Simulation summary

According to r²SCAN, AgV2O6 (P-1) has an elastic constant (C44) of 59.2 GPa, an elastic constant (C55) of 30.2 GPa, an elastic constant (C66) of 54.4 GPa, an elastic constant (C14) of 17.0 GPa, an elastic constant (C15) of -8.2 GPa and an elastic constant (C16) of 5.2 GPa.

According to r²SCAN, pyrite-type OsTe2 has an elastic constant (C11) of 303 GPa, an elastic constant (C12) of 57.9 GPa and an elastic constant (C44) of 84.7 GPa.

At the r2SCAN+U level, Ruddlesden–Popper Sr4Cr3O10 shows an elastic constant (C11) of 211 GPa, an elastic constant (C12) of 155 GPa, an elastic constant (C13) of 103 GPa, an elastic constant (C33) of 281 GPa, an elastic constant (C44) of 88.0 GPa and an elastic constant (C66) of 112 GPa.

According to r²SCAN, CaZnAl3 (I4mm) has an elastic constant (C11) of 125 GPa, an elastic constant (C12) of 36.6 GPa, an elastic constant (C13) of 30.3 GPa, an elastic constant (C33) of 156 GPa, an elastic constant (C44) of 60.1 GPa and an elastic constant (C66) of 46.3 GPa.